Simulation summary

Task: estimate the r2SCAN result for an In atom (bonded to 5 O; 2.75 Å from the defect) at an O vacancy holding two H (charge 0; as two H on metals; the missing O was bonded to 2 In and 2 Zn; nearest metals In at 1.9 Å, In at 2.2 Å, Zn at 2.3 Å, Zn at 2.3 Å and Ga at 3.4 Å) in amorphous InGaZnO$_4$ with a low mass density of 5.24 g cm⁻³ (remark: not checked against measurements; a learned potential made the glass; with the core hole its sign may differ).
Answer: initial-state In 1s binding-energy shift (relative to its element's mean in the defect-free film) -0.03 eV and initial-state In 1s binding-energy shift (relative to the same atom without the defect) 0.04 eV